First-principles data

Task: estimate the DFT-r2SCAN result for the MnFe(10-10) surface in P-3m1 (4.2 Å film).
Answer: calculated band gap 0.00 eV

Q: What does DFT-PBEsol give for LaPdPt$_{3}$Al$_{3}$ in P2/m?
A: The reflectance (589 nm) is 60.03 %, the refractive index at a wavelength of 589 nm is 1.961, the k at 589 nm is 3.295, the refractive index at a wavelength of 193 nm is 1.713 and the k at 193 nm is 1.694.

Task: estimate the DFT-PBEsol result for Na$_{9}$Li$_{6}$Mg in R3m (middle pair) (remark: doubtful: the cells may differ in a second way, such as a distortion that only some of them made, so their differences needn't come from the stated change).
Answer: pair interaction energy (negative = attractive) -0.283 eV

Q: What does DFT (LDA) give for the (001) surface of BaPdZn2 in Cmcm (11.3 Å film) (remark: doubtful: it includes the strain energy of another functional's geometry)?
A: The surface energy γ is 0.84 J m-2.

Q: What does DFT-r2SCAN give for LaY2Ir7Cu2 in C2/m?
A: The cell parameter a is 9.230 Å, the unit-cell edge length b is 5.330 Å and the lattice parameter c is 8.970 Å.

Q: What does vdW-DF2 give for a rhenium-for-scandium substitution in Sc$_{2}$C in P-3m1 (1 in 18)?
A: The electronic density of states near the Fermi level (within about 0.4 eV) is 0.946 states/eV per atom.

Task: estimate the BEEF-vdW result for a molybdenum-for-tantalum substitution in wolframite InTaO$_{4}$ (1 in 4).
Answer: calculated maximum gap around the Fermi energy 2.525 eV and calculated electronic gap between occupied and empty levels 0.112 eV

Task: estimate the MS-B86bl result for the (10-10) surface of LaRuZn in P-62m (18.0 Å film).
Answer: electronic density of states near the Fermi level (within about 0.2 eV) 0.491 states/eV per atom

Q: What does DFT-PBEsol give for the ordered Zr$_{0.75}$Ti$_{0.25}$N(100) surface in I4/mmm (6.7 Å film)?
A: The workfunction is 2.42 eV.

Q: What does DFT-PBEsol give for an yttrium-for-calcium substitution in Ca$_{2}$AgCu$_{3}$Sn$_{4}$ in C222 (1 in 6) (remark: doubtful)?
A: The electronic density of states near the Fermi level (within about 0.4 eV) is 0.368 states/eV per atom.

Task: estimate the BEEF-vdW result for a neutral palladium-on-zinc antisite (13-fold site) in HfPdZn$_{4}$ in P4/mmm (24-atom cell, from the pure elements) (remark: doubtful: it includes the strain energy of another functional's geometry).
Answer: ΔE$_{f}$ -0.92 eV

Q: What does DFT-r2SCAN give for a neutral hafnium interstitial in ordered Hf$_{0.25}$Zr$_{0.75}$O$_{2}$ in I-42m (24-atom cell)?
A: The photon energy at which the absorption coefficient reaches 10 μm⁻¹ is 1.142 eV, the refractive index at a wavelength of 589 nm is 2.482, the refractive index at a wavelength of 193 nm is 2.702 and the k at 193 nm is 0.543.

Task: estimate the PET-OMat-S (machine-learned potential) result for the NaHgPS$_{4}$(100) surface in I-4 (9.5 Å film) (remark: doubtful: the cells may differ in a second way, such as a distortion that only some of them made, so their differences needn't come from the stated change).
Answer: surface energy γ 0.10 J m-2

Task: estimate the DFT-HSE06 result for a zinc-for-platinum substitution in PtAg$_{3}$ in Pm-3m (1 in 8) (remark: doubtful: it includes the strain energy of another functional's geometry).
Answer: substitution energy -0.20 eV

Task: estimate the DFT-r2SCAN result for a niobium-for-titanium substitution in ordered Zr$_{0.5}$Ti$_{0.5}$Fe in P4/mmm (1 in 8).
Answer: electronic density of states near the Fermi level (within about 0.4 eV) 0.649 states/eV per atom

Task: estimate the MVS result for a neutral Ge-on-U antisite in UGeO4 in I41/a (24-atom cell).
Answer: net magnetic moment of the simulation cell (spin only) 4 Bohr magnetons and highest spin magnetic moment among all atomic sites 1.739 Bohr magnetons

Q: What does SG4 give for a neutral palladium-on-scandium antisite in Sc$_{2}$Pd$_{8}$Te in P4/mmm (33-atom cell, from the pure elements) (remark: doubtful: it includes the strain energy of another functional's geometry)?
A: The ΔE$_{f}$ is 3.65 eV.

Q: What does PBEsol+DMFT give for a chromium-for-gallium substitution in chalcopyrite CuGaTe$_{2}$ (1 in 10)?
A: The max. long-lived d moment (PM state) is 4.399 Bohr magnetons and the max. instantaneous d moment is 4.478 Bohr magnetons.

Q: What does DFT-HSE06 give for the CoSn$_{4}$(001) surface in I4$_{1}$/acd (11.5 Å film) (remark: doubtful)?
A: The electronic density of states near the Fermi level (within about 0.2 eV) is 0.439 states/eV per atom.

Q: What does DFT-PBEsol give for a gallium-for-calcium substitution in scheelite-type CaMoO$_{4}$ in I4$_{1}$/a (1 in 4) (remark: doubtful: differences from other cells or methods may come from unequal k-meshes, smearings or other settings)?
A: The highest spin magnetic moment among all atomic sites is 0.151 Bohr magnetons.

Task: estimate the DFT-HSE06 result for the Sc$_{3}$CoCu$_{2}$(101) surface in P4/mmm (9.0 Å film).
Answer: electronic density of states near the Fermi level (within about 0.2 eV) 0.551 states/eV per atom, electron spin polarization in an energy window around E$_{F}$ 3.46 % and highest spin magnetic moment among all atomic sites 1.591 Bohr magnetons

Q: What does DFT-r2SCAN give for the PtNi$_{6}$(11-20) surface in R-3m (3.8 Å film)?
A: The electronic density of states near the Fermi level (within about 0.2 eV) is 1.191 states/eV per atom, the electron spin polarization in an energy window around E$_{F}$ is -69.12 % and the highest spin magnetic moment among all atomic sites is 0.969 Bohr magnetons.

Q: What does DFT-r2SCAN give for BaPbVO$_{4}$ in Cmcm?
A: The electronic density of states near the Fermi level (within about 0.4 eV) is 0.294 states/eV per atom, the electron spin polarization in an energy window around E$_{F}$ is 97.10 % and the highest spin magnetic moment among all atomic sites is 0.892 Bohr magnetons.

Task: estimate the LDA+U result for a cesium-for-barium substitution (7-fold site) in Ba$_{3}$VO$_{6}$ in Cmc2$_{1}$ (16.7% Cs) (remark: doubtful: the cells may differ in a second way, such as a distortion that only some of them made, so their differences needn't come from the stated change).
Answer: net magnetic moment of the simulation cell (spin only) 1 Bohr magnetons

Q: What does mTASK give for a boron-for-germanium substitution in HfGeO$_{4}$ in C2/c (1 in 4)?
A: The net magnetic moment of the simulation cell (spin only) is 1 Bohr magnetons and the highest spin magnetic moment among all atomic sites is 0.209 Bohr magnetons.

Q: What does DFT-PBEsol give for a tellurium-for-sulfur substitution (5-fold site) in MnSbS$_{2}$Cl in Pnma (1 in 16) (remark: not the ground state)?
A: The net magnetic moment of the simulation cell (spin only) is 40 Bohr magnetons and the highest spin magnetic moment among all atomic sites is 4.318 Bohr magnetons.

Task: estimate the DFT-PBEsol result for a platinum-for-palladium substitution in Fe$_{2}$RhPd in P4/mmm (1 in 8).
Answer: electronic density of states near the Fermi level (within about 0.4 eV) 0.869 states/eV per atom, net magnetic moment of the simulation cell (spin only) 0.000 Bohr magnetons and highest spin magnetic moment among all atomic sites 2.886 Bohr magnetons

Q: What does r2SCAN-L give for Ti substituting for V in MgVO2 in I41/amd (1 in 8)?
A: The net magnetic moment of the simulation cell (spin only) is 1 Bohr magnetons and the highest spin magnetic moment among all atomic sites is 2.463 Bohr magnetons.

Q: What does DFT-HSE06 give for the B8 AlP(11-20) surface (10.7 Å film) (remark: doubtful: it includes the strain energy of another functional's geometry)?
A: The surface energy γ is 0.93 J m-2.

Q: What does PET-OMAD-S (machine-learned potential) give for GaAlSTe$_{2}$ in Cc?
A: The volume per atom is 28.0 Å3/atom.

Task: estimate the DFT-PBEsol result for an indium-for-copper substitution in CuTi$_{2}$Te$_{4}$ in I4$_{1}$/amd (1 in 4).
Answer: substitution energy 0.33 eV

Task: estimate the DFT-r2SCAN result for a 2D sheet of ZrSn$_{2}$Se$_{6}$.
Answer: VBM depth below vacuum 6.47 eV